Ca2HfO4 (Pbam, orthorhombic) by DD-r2SCANH with spin-orbit coupling → lowest direct band-to-band transition energy minus band gap in DD-r2SCANH 0.00 eV
CaGa4O7 (C2/c) by DD-r2SCANH with spin-orbit coupling → lowest direct band-to-band transition energy minus band gap in DD-r2SCANH 0.00 eV
Mg2GaPN4 (Pmn21) by DD-r2SCANH with spin-orbit coupling → lowest direct band-to-band transition energy minus band gap in DD-r2SCANH 0.00 eV
ZnAl2GeN4 (I-42m, tetragonal) by DD-r2SCANH with spin-orbit coupling → lowest direct band-to-band transition energy minus band gap in DD-r2SCANH 0.00 eV
GaGeSe3 (P-31m, trigonal) by DD-r2SCANH with spin-orbit coupling → lowest direct band-to-band transition energy minus band gap in DD-r2SCANH 0.22 eV
MoN2 (Fd-3m) by DD-r2SCANH with spin-orbit coupling → lowest direct band-to-band transition energy minus band gap in DD-r2SCANH 0.00 eV
LaAsO3 (P21/m) by DD-r2SCANH with spin-orbit coupling → lowest direct band-to-band transition energy minus band gap in DD-r2SCANH 0.00 eV
NaScSnO4 (Pmc21, orthorhombic) by DD-r2SCANH with spin-orbit coupling → lowest direct band-to-band transition energy minus band gap in DD-r2SCANH 0.12 eV
fergusonite erbium orthotantalate (C2/c, monoclinic) by DD-r2SCANH (remark: 4f levels left out) → lowest direct band-to-band transition energy minus band gap in DD-r2SCANH 0.15 eV
KGaTe2 (I-42d, tetragonal) by DD-r2SCANH with spin-orbit coupling → lowest direct band-to-band transition energy minus band gap in DD-r2SCANH 0.00 eV
AgMgF3 (R-3c, rhombohedral) by DD-r2SCANH with spin-orbit coupling → lowest direct band-to-band transition energy minus band gap in DD-r2SCANH 0.39 eV
PmHO (R-3m, rhombohedral) by DD-r2SCANH (remark: 4f levels left out) → lowest direct band-to-band transition energy minus band gap in DD-r2SCANH 0.81 eV
Li2Nb4O11 (C2/c, monoclinic) by DD-r2SCANH with spin-orbit coupling → lowest direct band-to-band transition energy minus band gap in DD-r2SCANH 0.26 eV
RbSnF3 (R-3, rhombohedral) by DD-r2SCANH with spin-orbit coupling → lowest direct band-to-band transition energy minus band gap in DD-r2SCANH 0.31 eV
Cs2Ag2ZrTe4 (C222, orthorhombic) by DD-r2SCANH with spin-orbit coupling → lowest direct band-to-band transition energy minus band gap in DD-r2SCANH 0.35 eV
As2TeSe2 (C2/m, monoclinic) by DD-r2SCANH with spin-orbit coupling → lowest direct band-to-band transition energy minus band gap in DD-r2SCANH 0.14 eV
Ba3SrSb2O9 (P63/m) by DD-r2SCANH with spin-orbit coupling → lowest direct band-to-band transition energy minus band gap in DD-r2SCANH 0.14 eV
LaPS (Pnma, orthorhombic) by DD-r2SCANH with spin-orbit coupling → lowest direct band-to-band transition energy minus band gap in DD-r2SCANH 0.40 eV
Ag2CdSnSeS3 (Cm, monoclinic) by DD-r2SCANH with spin-orbit coupling → lowest direct band-to-band transition energy minus band gap in DD-r2SCANH 0.00 eV
AgMgGaSe3 (Cm, monoclinic) by DD-r2SCANH with spin-orbit coupling → lowest direct band-to-band transition energy minus band gap in DD-r2SCANH 0.05 eV
LiSmSe2 (I41/amd, tetragonal) by DD-r2SCANH (remark: 4f levels left out) → lowest direct band-to-band transition energy minus band gap in DD-r2SCANH 0.00 eV
Ca3GaN3 (P63/m, hexagonal) by DD-r2SCANH with spin-orbit coupling → lowest direct band-to-band transition energy minus band gap in DD-r2SCANH 0.27 eV
RbLiS2O7 (P-1, triclinic) by DD-r2SCANH with spin-orbit coupling → lowest direct band-to-band transition energy minus band gap in DD-r2SCANH 0.00 eV
calcium selenite (P21/c, monoclinic) by DD-r2SCANH with spin-orbit coupling → lowest direct band-to-band transition energy minus band gap in DD-r2SCANH 0.27 eV
dirubidium trimolybdate (C2/c, monoclinic) by DD-r2SCANH with spin-orbit coupling → lowest direct band-to-band transition energy minus band gap in DD-r2SCANH 0.05 eV
Sc2GeTe4 (C2/m, monoclinic) by DD-r2SCANH with spin-orbit coupling → lowest direct band-to-band transition energy minus band gap in DD-r2SCANH 0.06 eV
spinel MgSc2Se4 (Fd-3m) by DD-r2SCANH with spin-orbit coupling → lowest direct band-to-band transition energy minus band gap in DD-r2SCANH 0.00 eV
ordered MgTe0.8S0.2 (I-4m2, tetragonal) by DD-r2SCANH with spin-orbit coupling → lowest direct band-to-band transition energy minus band gap in DD-r2SCANH 0.00 eV
CaAgAsO4 (Cmcm) by DD-r2SCANH with spin-orbit coupling → lowest direct band-to-band transition energy minus band gap in DD-r2SCANH 0.91 eV
dysprosium orthoarsenate (I41/amd, tetragonal) by DD-r2SCANH (remark: 4f levels left out) → lowest direct band-to-band transition energy minus band gap in DD-r2SCANH 0.00 eV
ordered Sr0.5Ca0.5S (P4/mmm, tetragonal) by DD-r2SCANH with spin-orbit coupling → lowest direct band-to-band transition energy minus band gap in DD-r2SCANH 0.00 eV
LiSi3P3 (Pbam, orthorhombic) by DD-r2SCANH → lowest direct band-to-band transition energy minus band gap in DD-r2SCANH 0.00 eV